DFT results

Q: What does ωB97X-D3(BJ) give for the gas-phase formation of Mo(SiHCl2)Cl4 and HCl from MoCl5 and SiH2Cl2 by silylation?
A: The Mo-Si distance (new bond in the first product) is 2.49 Å, the Mo-Si Mayer bond order (new bond in the first product) is 0.87, the Hirshfeld charge on the Mo in the first product is 0.51 e, the H-Cl distance (new bond in the second product) is 1.28 Å and the H-Cl Mayer bond order (new bond in the second product) is 0.99.

Task: estimate the ωB97X-D3(BJ) result for the gas-phase silylation MoO2I2 + SiH4 → MoO2(SiH3)I + HI (remark: a species has a lower, rearranged form).
Answer: Mo-Si distance (new bond in the first product) 2.55 Å, Mo-Si Mayer bond order (new bond in the first product) 0.93 and Hirshfeld charge on the Mo in the first product 0.71 e